Computed values

According to rev-vdW-DF2//r2SCAN+rVV10, the removal of one surface atom as ZnF2(g) on initially bare wurtzite-structure ZnO(10-10) in which each of 3.0 O per nm² has been replaced by 2 F (1.34 nm² cell) (remark: not checked against measurements; an upper bound) has an energy of removal at the most favourable site found, using surface ligands where any are needed of 3.53 eV.
At the HSE06 on r2SCAN geometries level, an O atom (neighbours Ga at 1.84 Å (which has 3 O), In at 2.06 Å (5 O), In at 2.11 Å (6 O); 2.64 Å from the defect) at an O vacancy (charge +1; the missing O was bonded to 1 In, 2 Ga and 1 Zn; nearest metals Ga at 1.8 Å, Zn at 2.1 Å, In at 2.3 Å, Ga at 2.3 Å and Ga at 3.4 Å) in amorphous InGaZnO4 (remark: not checked against measurements; a learned potential made the glass; it may ionize in a larger cell; this form is never the stable one in HSE06) shows a ¹⁷O isotropic hyperfine coupling constant of -50.0 MHz, a ¹⁷O hyperfine coupling A_xx (smallest-magnitude principal value) of -40.9 MHz, a ¹⁷O HFC tensor principal value of intermediate magnitude of -41.1 MHz and a principal ¹⁷O HFCC (largest in magnitude) of -68.1 MHz.
At the LAK ΔSCF on r2SCAN geometries level, a Zn atom (neighbours O at 1.94, 1.95, 1.98 and 1.99 Å; nearest metal Zn at 2.81 Å) in a-InGaZnO (In:Ga:Zn = 1:1:4) (defect-free, quenched sample 3) (remark: not checked against measurements; a learned potential made the glass) shows a Zn 2p binding energy relative to the average for zinc in the defect-free film of -0.07 eV.
At the ωB97M-V with measured sublimation enthalpies and rev-vdW-DF2's formation energy of the solid level, the reaction CoH(PF3)4(g) + 3 SiH2Cl2(g) → CoSi(s) + 2 SiHCl3(g) + 4 PF3(g) + 5/2 H2(g) (remark: this method missed its lab check) shows a ΔH_298K for the reaction of -0.64 eV.